Simulation summary

r²SCAN gives Y2PtAg in P4/mmm a density of states within about 0.4 eV of the Fermi level of 0.629 states/eV per atom.
SG4 predicts that P substituting for N (next to 3 Ta and 3 Ti) in Ti2TaW2N5 in P3m1 (1 in 20) has a density of states within about 0.4 eV of the Fermi level of 0.423 states/eV per atom.
r²SCAN predicts that CsCl-type PdMn (remark: not the ground state) has a density of states within about 0.4 eV of the Fermi level of 0.432 states/eV per atom, a spin polarisation near the Fermi level of -32.80 % and a largest spin moment on one atom of 4.258 μB. In the lab, PdMn (P4/mmm) shows an ordered moment of 4.4 μB (for Mn, neutron diffraction).
PBEsol gives K substituting for La (next to 1 Bi, 3 Sb and 2 Te) in La6BiSb3Te2 in P-1 (1 in 18) a density of states within about 0.4 eV of the Fermi level of 0.336 states/eV per atom.
BEEF-vdW predicts that ZnPd5Se in P4/mmm, tetragonal has a density of states within about 0.4 eV of the Fermi level of 0.331 states/eV per atom.
PBEsol predicts that the Zn_Pd defect in SnAgPd2 in P4/mmm, tetragonal (1 in 16) has a density of states within about 0.4 eV of the Fermi level of 0.457 states/eV per atom.
PBEsol gives the Mn_Pd (q = 0) defect (site 1 of 4) in Pd9MnSc2 in P4/mmm, tetragonal (24-atom cell) a density of states within about 0.4 eV of the Fermi level of 0.629 states/eV per atom, a spin polarisation near the Fermi level of 10.71 %, a net spin moment of the cell of 12.82 μB and a largest spin moment on one atom of 3.906 μB.
HSEsol gives Ni4FeZr in F-43m, cubic a density of states within about 0.4 eV of the Fermi level of 0.417 states/eV per atom, a spin polarisation near the Fermi level of -16.15 % and a largest spin moment on one atom of 3.464 μB.
PBEsol predicts that the C_i (q = 0) defect in SnNiMg14 in P-6m2, hexagonal (32-atom cell) (remark: doubtful: the cells may differ in a second way, such as a distortion that only some of them made, so their differences needn't come from the stated change) has a density of states within about 0.4 eV of the Fermi level of 0.383 states/eV per atom.
SOGGA gives a neutral Zn vacancy (site 3 of 5) in CuZn15 in P-6m2 (48-atom cell) a density of states within about 0.4 eV of the Fermi level of 0.199 states/eV per atom.
HSE06 predicts that the Y_i (q = 0) defect in CuY2Ca in P4/mmm, tetragonal (32-atom cell) has a density of states within about 0.4 eV of the Fermi level of 0.824 states/eV per atom.
optB88-vdW predicts that HgPd5P in P4/mmm, tetragonal has a density of states within about 0.4 eV of the Fermi level of 0.418 states/eV per atom.
rev-vdW-DF2 predicts that Ga substituting for B in Nb3B2 in P4/mbm (1 in 12) has a density of states within about 0.4 eV of the Fermi level of 0.336 states/eV per atom.
PBEsol predicts that the O_i (q = 0) defect in GaIrSr2O6 in C2/m, monoclinic (30-atom cell) (remark: doubtful: two programs disagree under PBEsol) has a density of states within about 0.4 eV of the Fermi level of 0.434 states/eV per atom, a net spin moment of the cell of 1.762 μB and a largest spin moment on one atom of 0.685 μB.
PBEsol predicts that the P_Ge defect (site 1 of 3) in Si8C5Ge3 in Cm, monoclinic (1 in 6) (remark: doubtful: it relaxed to a cell whose proportions differ from the given one's by over 8%) has a density of states within about 0.4 eV of the Fermi level of 0.165 states/eV per atom.
HSE06+D3(BJ) gives Ti substituting for Hf (6-fold site) in Hf2TaS5Te in P3m1 (1 in 8) (remark: doubtful) a density of states within about 0.4 eV of the Fermi level of 0.273 states/eV per atom.
r²SCAN gives the Ga_i (q = 0) defect in Ga2In4N5As in P1, triclinic (24-atom cell) (remark: doubtful: a label or description may not fit the structure that was computed) a density of states within about 0.4 eV of the Fermi level of 0.145 states/eV per atom.
PBEsol gives the Al_Sn defect in Sn4CuNi in P4/mmm, tetragonal (1 in 16) a density of states within about 0.4 eV of the Fermi level of 0.390 states/eV per atom.
PBEsol predicts that the Zr_Y defect in AgRuY2C in P4/mmm, tetragonal (1 in 12) has a density of states within about 0.4 eV of the Fermi level of 0.449 states/eV per atom.
BEEF-vdW predicts that the P_Se (q = 0) defect (site 1 of 2) in La6AsP2Se3 in C2/m, monoclinic (36-atom cell) has a density of states within about 0.4 eV of the Fermi level of 0.441 states/eV per atom.
optB86b-vdW predicts that antiperovskite Cu4N has a density of states within about 0.4 eV of the Fermi level of 0.345 states/eV per atom.
r²SCAN predicts that the Re_Mn defect (next to 6 Mn and 8 V) in AlMn3V2 in P4/mmm, tetragonal (1 in 12) (remark: doubtful) has a density of states within about 0.4 eV of the Fermi level of 0.552 states/eV per atom, a spin polarisation near the Fermi level of -52.55 %, a net spin moment of the cell of 8.305 μB and a largest spin moment on one atom of 2.254 μB.
r²SCAN predicts that the Cd_In defect in GaInNAs in P3m1, trigonal (1 in 9) has a density of states within about 0.4 eV of the Fermi level of 0.110 states/eV per atom.
r²SCAN predicts that Li substituting for Pd (next to 6 Ge, 2 Ni and 2 Pt) in PtPd2Ni5Ge8 in Pm (1 in 4) has a density of states within about 0.4 eV of the Fermi level of 0.316 states/eV per atom.